Compound	Symmetry	Functional	D(EF) [per eV per atom]
ScRu₂Ge	P4/mmm	r2SCAN	0.45